Computed values

We ran r²SCAN + SOC on VNiRh2 (R-3m) and found that its MCA constant is -0.065 MJ/m³ and its magnetic anisotropy ΔE is -0.012 meV per magnetic atom.

We ran r²SCAN + SOC on chromium manganese iron nitride (CrMn₂FeN) (P4/mmm, #123) and found that its MCA constant is -1.39 MJ/m³ and its magnetic anisotropy ΔE is -0.13 meV per magnetic atom.

When manganese chromium telluride (MnCr₂Te₆) (C2/m, #12) is calculated with r²SCAN + SOC, the MCA constant is 0.0088 MJ/m³ and the magnetic anisotropy ΔE is 0.0043 meV per magnetic atom.

When the V-Mn-Fe compound V₆MnFe₅ (Immm, #71) is calculated with r²SCAN + SOC, the MCA constant is 0.012 MJ/m³ and the magnetic anisotropy ΔE is 0.0009 meV per magnetic atom.

We ran r²SCAN + SOC on manganese iron silicide (Mn₃FeSi₄) (R3, #146) and found that its MCA constant is 0.35 MJ/m³ and its magnetocrystalline anisotropy field μ₀H_A is 0.97 T.

We ran r²SCAN + SOC on the Ni-Zn compound Ni₇Zn₃ (C2/m, #12) and found that its MCA constant is 0.59 MJ/m³, its magnetic anisotropy ΔE is 0.059 meV per magnetic atom, its magnetocrystalline anisotropy field μ₀H_A is 5.6 T, its dimensionless magnetic hardness (κ) is 3.25 and its upper limit of the energy product is 14 kJ/m³.

When the Co-Ni-Zn compound Co₂NiZn (P4mm, #99) is calculated with r²SCAN + SOC, the MCA constant is -0.66 MJ/m³ and the magnetic anisotropy ΔE is -0.062 meV per magnetic atom.

When the Hf-Mn-Pt compound HfMn₃Pt₁₂ (P4/mmm, #123) is calculated with r²SCAN + SOC, the MCA constant is -0.23 MJ/m³ and the magnetic anisotropy ΔE is -0.12 meV per magnetic atom.

When the Mo-Mn-Pt compound MoMnPt₂ (P4/mmm, #123) is calculated with r²SCAN + SOC, the MCA constant is -1.39 MJ/m³ and the magnetic anisotropy ΔE is -0.52 meV per magnetic atom.

When the Fe-Ni-Zn compound FeNi₁₄Zn (Amm2, #38) is calculated with r²SCAN + SOC, the MCA constant is 0.076 MJ/m³ and the magnetic anisotropy ΔE is 0.0054 meV per magnetic atom.

When the Ti-Co-Al compound TiCoAl₂ (P4/mmm, #123) is calculated with r²SCAN + SOC, the MCA constant is 0.0065 MJ/m³ and the magnetic anisotropy ΔE is 0.0011 meV per magnetic atom.

When the Fe-Ir compound Fe₅Ir (Cmmm, #65) is calculated with r²SCAN + SOC, the MCA constant is 4.43 MJ/m³, the magnetic anisotropy ΔE is 0.41 meV per magnetic atom, the magnetocrystalline anisotropy field μ₀H_A is 4.8 T, the dimensionless magnetic hardness (κ) is 1.02 and the upper limit of the energy product is 1065 kJ/m³.

We ran r²SCAN + SOC on the Sc-Fe-Co compound Sc₃Fe₂Co₇ (R3̄m, #166) and found that its MCA constant is 0.28 MJ/m³, its magnetic anisotropy ΔE is 0.032 meV per magnetic atom, its magnetocrystalline anisotropy field μ₀H_A is 0.70 T, its dimensionless magnetic hardness (κ) is 0.59 and its upper limit of the energy product is 204 kJ/m³.

We ran r²SCAN + SOC on Sc6VBi2 (P-62m) and found that its MCA constant is -0.18 MJ/m³ and its magnetic anisotropy ΔE is -0.24 meV per magnetic atom.

We ran r²SCAN + SOC on Sc2CoNi (P4/mmm) and found that its MCA constant is -0.0095 MJ/m³ and its magnetic anisotropy ΔE is -0.0037 meV per magnetic atom.

We ran r²SCAN + SOC on the Sc-Fe-Al compound Sc₃Fe₇Al₂ (R3̄m, #166) and found that its MCA constant is -0.25 MJ/m³ and its magnetic anisotropy ΔE is -0.040 meV per magnetic atom.

We ran r²SCAN + SOC on the Mn-Al compound Mn₂Al₅ (P6₃/mmc, #194) and found that its MCA constant is -0.29 MJ/m³ and its magnetic anisotropy ΔE is -0.093 meV per magnetic atom.

When Ti₂VIr₂CuAl₂ (P4̄m2, #115) is calculated with r²SCAN + SOC, the MCA constant is 0.24 MJ/m³, the magnetic anisotropy ΔE is 0.17 meV per magnetic atom, the magnetocrystalline anisotropy field μ₀H_A is 2.8 T, the dimensionless magnetic hardness (κ) is 2.52 and the upper limit of the energy product is 9 kJ/m³.

When MnFePt2 (Cmmm) is calculated with r²SCAN + SOC, the MCA constant is 1.76 MJ/m³ and the magnetic anisotropy ΔE is 0.31 meV per magnetic atom.

We ran r²SCAN + SOC on CoNiPt (Imm2) and found that its MCA constant is 1.57 MJ/m³, its magnetic anisotropy ΔE is 0.18 meV per magnetic atom, its magnetocrystalline anisotropy field μ₀H_A is 4.1 T, its dimensionless magnetic hardness (κ) is 1.46 and its upper limit of the energy product is 183 kJ/m³.

We ran r²SCAN + SOC on chromium nitride (Cr₃N₂) (I4/mmm, #139) and found that its MCA constant is -1.01 MJ/m³ and its magnetic anisotropy ΔE is -0.10 meV per magnetic atom.

When the Fe-Al compound Fe₂Al (I4₁/amd, #141) is calculated with r²SCAN + SOC, the MCA constant is -0.60 MJ/m³ and the magnetic anisotropy ΔE is -0.071 meV per magnetic atom.

We ran r²SCAN + SOC on Ti2CrIn (P4/mmm) and found that its MCA constant is -0.056 MJ/m³ and its magnetic anisotropy ΔE is -0.023 meV per magnetic atom.

When MnVSe4 (P2/m) is calculated with r²SCAN + SOC, the MCA constant is 0.032 MJ/m³ and the magnetic anisotropy ΔE is 0.012 meV per magnetic atom.

We ran r²SCAN + SOC on the Fe-Pd compound FePd₁₃ (C2/m, #12) and found that its MCA constant is 0.81 MJ/m³, its magnetic anisotropy ΔE is 1.1 meV per magnetic atom, its magnetocrystalline anisotropy field μ₀H_A is 4.6 T, its dimensionless magnetic hardness (κ) is 2.30 and its upper limit of the energy product is 38 kJ/m³.

When the Ti-Co-Ga compound Ti₅Co₆Ga (Immm, #71) is calculated with r²SCAN + SOC, the MCA constant is 0.028 MJ/m³, the magnetic anisotropy ΔE is 0.0046 meV per magnetic atom, the magnetocrystalline anisotropy field μ₀H_A is 0.20 T, the dimensionless magnetic hardness (κ) is 0.52 and the upper limit of the energy product is 27 kJ/m³.

When MgVSi₂O₆ (C2/c, #15) is calculated with r²SCAN + SOC, the MCA constant is 0.036 MJ/m³ and the magnetic anisotropy ΔE is 0.025 meV per magnetic atom.

We ran r²SCAN + SOC on the Mn-Pt compound MnPt₅ (P6̄2m, #189) and found that its MCA constant is -3.99 MJ/m³ and its magnetic anisotropy ΔE is -2.3 meV per magnetic atom.

When lutetium cobalt carbide (LuCoC) (P4₂/mmc, #131) is calculated with r²SCAN + SOC, the MCA constant is -0.13 MJ/m³ and the magnetic anisotropy ΔE is -0.034 meV per magnetic atom.

When Na₃Gd(CO₃)₃ (Ama2, #40) is calculated with r²SCAN + SOC, the MCA constant is 0.055 MJ/m³ and the magnetic anisotropy ΔE is 0.066 meV per magnetic atom.

We ran r²SCAN + SOC on manganese copper zinc nitride (Mn₄CuZnN₂) (Amm2, #38) and found that its MCA constant is 0.29 MJ/m³ and its magnetic anisotropy ΔE is 0.042 meV per magnetic atom.

We ran r²SCAN + SOC on the Mg-Co-In compound Mg₂Co₂In (Immm, #71) and found that its MCA constant is 0.16 MJ/m³ and its magnetic anisotropy ΔE is 0.041 meV per magnetic atom.